First-principles data

1. cubic Co$_4$CuSe$_8$ (No. 216), biaxially strained by -0.5% in the (111) plane: r2SCAN a-axis lattice constant 9.863 Å, density ρ 6.445 g/cm3, mean nearest-neighbour distance 2.339 Å, minimum first-shell coordination distance d$_{min}$ of Se 2.331 Å, distance from Se to its farthest first-shell neighbor 2.388 Å, (111) out-of-plane strain 0.584 %
2. monoclinic SnS (tin monosulfide) (No. 11), biaxially strained by +2% in the (001) plane: r2SCAN+rVV10 a-axis lattice constant 4.338 Å, unit cell dimension b 4.096 Å, unit-cell edge length c 5.912 Å, density ρ 5.021 g/cm3, mean nearest-neighbour distance 2.631 Å, minimum first-shell coordination distance d$_{min}$ of Sn 2.631 Å; vs observed: unstrained SnS (orthorhombic, Pnma): density 5.08 g/cm³